DFT results

* ordered AlSe0.5S0.5 (space group #160): optB88-vdW electron band mass 0.48 m0
* BaSr2Ti2SnO9 (space group #156): rSCAN electron band mass 1.35 m0
* ordered Sn0.2Si0.8C (space group #119): DFT-PBEsol electron band mass 0.29 m0
* calcium orthogermanate (space group #55): BLYP electron band mass 0.40 m0
* ordered Ba0.5Sr0.5HfO3 (space group #123): RPBE electron band mass 0.49 m0
* In4Se3S (space group P3m1): WC electron band mass 0.08 m0
* ordered In0.4Ga0.4Al0.2P (space group #8), (010) biaxial strain, ε = +1%: DFT-PBEsol electron band mass 0.10 m0
* AlIn3O6 (space group R3): DFT-PBE electron band mass 0.20 m0
* hafnium titanium oxide Hf2TiO6 (space group #71): DFT-PBE (remark: doubtful) electron band mass 2.61 m0
* scandium aluminum nitride Sc2AlN3 (space group #164): GLLB-SC electron band mass 0.39 m0
* neighborite (sodium magnesium fluoride), +4.5% axial strain in the [100] direction: DFT-r2SCAN electron band mass 0.54 m0
* CdBe3Se2Te2 (space group #6): BLYP+D3 electron band mass 0.18 m0